According to HSE06@PBE, yttrium orthoaluminate (space group R-3c, rhombohedral) (on the lattice of InAlO3) has a calculated Eg of 6.97 eV.

According to PBE+D3(BJ), Sb2AsPF (space group C2/m) has a calculated Eg of 0.00 eV.

According to PBE, iron pyrite (FeS2) has a calculated Eg of 0.32 eV.

According to PBEsol, lanthanum nitride (space group Fm-3m, cubic) (on the lattice of LaO) has a calculated Eg of 0.00 eV.

According to HSE06@PBE, an atomically thin sheet of ordered GaSe0.5S0.5 has a calculated Eg of 3.17 eV.

According to AM05, BaPbZr2O6 (space group I4mm) has a calculated Eg of 3.24 eV.

According to HSE06, CuKH3 (space group I4/mcm, tetragonal) (+3% biaxial strain in the (001) plane) has a calculated Eg of 0.00 eV.

At the AM05 level, ordered Sc0.5Al0.5N (space group Pmn21, orthorhombic) (Pm order with 50% unlike pairs) shows a calculated Eg of 2.37 eV.